Computed values

Na2Fe(SO4)F2 in C2/c | DFT (r2SCAN) | atomic volume 12.1 Å3/atom
Co2(PO4)F in C2/m, monoclinic | r2SCAN+U+rVV10 | spin polarisation of the current along its most favourable direction 0.0 % | max. AM spin splitting 0.00 eV | average altermagnetic (AM) splitting of opposite-spin bands 0.000 eV | energy gain of the most stable altermagnetic configuration over the lowest non-altermagnetic one -3.8 meV per magnetic atom